DFT results

Q: What does transition-state theory on r2SCAN+rVV10 give for the reaction N-H* + Mn(iPr-amd)2 → N-Mn(iPr-amd)* + HiPr-amd (Mn(iPr-amd)2 = bis(N,N'-diisopropylacetamidinato)manganese) on amorphous Si3N4 with 4.3 NH2 and 4.3 NH per 100 Å² of surface (2.33 nm² supercell, gas pressure 10 Pa) (remark: this method missed its lab check on sticking probabilities; a higher saddle may lie on the way; its edge-sharing tetrahedra may be unusually reactive; one patch of a glass that a learned potential made; the slab has a lower form)?
A: The log10 of the reverse rate constant in s⁻¹ (250 °C) is 11.9 and the log10 of the reaction probability per collision (250 °C) is -1.3.

Task: estimate the transition-state theory on rev-vdW-DF2//r2SCAN+rVV10 result for the reaction Si-H* + MoCl5 → Si-Cl* + MoHCl4 at a full inhibitor layer of (dimethylamino)trimethylsilane (bound by SiMe3(NMe2) + H* → SiC3H9* + C2H7N; 3.4 per nm²), less one molecule per cell, on Si(100)-(2×1), with one OH and one H on each dimer, and every OH on the same side of the row (1.18 nm² cell, gas at 10 Pa) (remark: not checked against measurements; an unconfirmed saddle; with estimated vibrations).
Answer: log10 of the reverse rate constant in s⁻¹ (400 °C) 4.4 and log10 of the reaction probability per collision (400 °C) -8.1

Task: estimate the transition-state theory on optB88-vdW//r2SCAN+rVV10 result for the reaction Hf(NMe2)4 → HfC8H24N4(H)* (in which the surface's O-H bond parts, with what it took from the surface in brackets; Hf(NMe2)4 = tetrakis(dimethylamido)hafnium) at a full inhibitor layer of p-toluidine (bound by toluidine + OH* → C7H8N* + H2O; 4.2 per nm²) on amorphous HfO2 with 6.7 OH/nm² (1.19 nm² supercell, gas pressure 10 Pa) (remark: not checked against measurements; a higher saddle may lie on the way; a product has no bond to the surface, and might desorb; one patch of a glass that a learned potential made; other bonds change too; with estimated vibrations).
Answer: log10 of the reverse rate constant in s⁻¹ (250 °C) -2.3

Q: What does transition-state theory on optB88-vdW//r2SCAN+rVV10 give for the reaction RuO4 → RuO3* + O* at a full inhibitor layer of 1-octanethiol (bound by OctSH → C8H17S* + ½ H2; 5.7 per nm²), less one molecule per cell, on clean Ru(0001) surface (1.57 nm² supercell, gas pressure 10 Pa) (remark: not checked against measurements; from a constrained structure, not a true saddle; the reference layer relaxed to a lower form; with estimated vibrations)?
A: The log10 of the reverse rate constant in s⁻¹ (250 °C) is 12.2.

Task: estimate the transition-state theory on rev-vdW-DF2//r2SCAN+rVV10 result for the reaction Hf(MeCp)2Me2 → C14H19Hf* + H* (by C-H scission; Hf(MeCp)2Me2 = dimethylbis(methylcyclopentadienyl)hafnium) at a full inhibitor layer of acetylacetone (enol) (bound by Hacac → C5H7O2* + ½ H2; 2.7 per nm²) on clean W(110) surface (1.48 nm² supercell, gas pressure 10 Pa) (remark: not checked against measurements; a product has no bond to the surface, and might desorb; with estimated vibrations).
Answer: log10 of the reverse rate constant in s⁻¹ (250 °C) 3.4

Task: estimate the transition-state theory on r2SCAN+rVV10 result for the reaction O-H* + Mo(NMe2)4 → O-Mo(NMe2)3* + HNMe2 (Mo(NMe2)4 = tetrakis(dimethylamido)molybdenum) on amorphous WO3 with 4.1 × 10¹⁴ OH/cm² (model of W native oxide) (1.46 nm² supercell, gas pressure 10 Pa) (remark: this method missed its lab check on sticking probabilities; a lower path may exist; one patch of a glass that a learned potential made).
Answer: log10 of the reverse rate constant in s⁻¹ (250 °C) 8.2 and log10 of the reaction probability per collision (250 °C) 0.0

Task: estimate the transition-state theory on optB88-vdW//r2SCAN+rVV10 result for the reaction MoO2Cl2 → MoO2Cl* + Cl* at a full inhibitor layer of (dimethylamino)trimethylsilane (bound by SiMe3(NMe2) → SiC5H14N* + H*; 2.7 per nm²), less one molecule per cell, on clean CoSi2(111) surface with Si-Co-Si trilayer termination (1.10 nm² supercell, gas pressure 10 Pa) (remark: not checked against measurements; from a constrained structure, not a true saddle; with estimated vibrations).
Answer: log10 of the reverse rate constant in s⁻¹ (400 °C) 10.1 and log10 of the forward rate per site in s⁻¹, ignoring the reverse reaction (400 °C) 4.2

Q: What does transition-state theory on ωB97M-V//r2SCAN+rVV10 give for the reaction RuCp2 → Ru(C5H5)* + C5H5* (RuCp2 = bis(cyclopentadienyl)ruthenium) on clean a-Al2O3 surface (1.11 nm² supercell, gas pressure 10 Pa) (remark: r2SCAN+rVV10 missed its lab check on sticking probabilities; a lower path may exist; one patch of a glass that a learned potential made)?
A: The log10 of the reverse rate constant in s⁻¹ (250 °C) is 0.8.

Q: What does transition-state theory on rev-vdW-DF2//r2SCAN+rVV10 give for the reaction [C4H9S]* + GaCl3 → Cl* + [C4H9S]GaCl2 at a full inhibitor layer of butanethiol (bound by BuSH → C4H9S* + ½ H2; 5.6 per nm²), less one molecule per cell, on clean (100) surface of TiN (1.78 nm² supercell, gas pressure 10 Pa) (remark: not checked against measurements; from a constrained structure, not a true saddle; in the adsorbed product the ligand only bridges to the surface; the reference layer relaxed to a lower form; the top may be a constrained point on the way into the layer; with estimated vibrations)?
A: The log10 of the reverse rate constant in s⁻¹ (250 °C) is 1.4.

Q: What does transition-state theory on rev-vdW-DF2//r2SCAN+rVV10 give for the reaction MoCl5 → MoCl4* + Cl* at a full inhibitor layer of pinacolborane (bound by HBpin → BC6H12O2* + ½ H2; 2.6 per nm²) on clean Mo(110) surface (1.54 nm² supercell, gas pressure 10 Pa) (remark: not checked against measurements; each molecule is taken to wait as the bound ion; from a constrained structure, not a true saddle; other bonds change too; the top may be a constrained point on the way into the layer; with estimated vibrations)?
A: The log10 of the reverse rate constant in s⁻¹ (400 °C) is -15.3.

Q: What does transition-state theory on rev-vdW-DF2//r2SCAN+rVV10 give for the reaction O-H* + HfCl4 → O-HfCl3* + HCl on hydroxylated hexagonal La2O3(0001) (10.0 OH/nm²) (1.20 nm² supercell, gas pressure 10 Pa) (remark: this method missed its lab check on sticking probabilities; a higher saddle may lie on the way; other bonds change too; the saddle may be that of another motion; the slab has a lower form; the surface has many forms, and lower ones may exist)?
A: The log10 of the reverse rate constant in s⁻¹ (250 °C) is 10.9.

Q: What does transition-state theory on rev-vdW-DF2//r2SCAN+rVV10 give for the reaction Ru(EtCp)2 → RuC14H17* + H* (Ru(EtCp)2 = bis(ethylcyclopentadienyl)ruthenium) at a full inhibitor layer of aniline (bound by aniline → C6H6N* + H*; 1.4 per nm²), less one molecule per cell, on SiO2 (amorphous, dried, strained exposed Si, 1.4 free OH/nm²) (1.45 nm² supercell, gas pressure 10 Pa) (remark: not checked against measurements; an unconfirmed saddle; one patch of a glass that a learned potential made; the slab has a lower form; with estimated vibrations)?
A: The log10 of the reverse rate constant in s⁻¹ (250 °C) is -2.4 and the log10 of the reaction probability per collision (250 °C) is -5.0.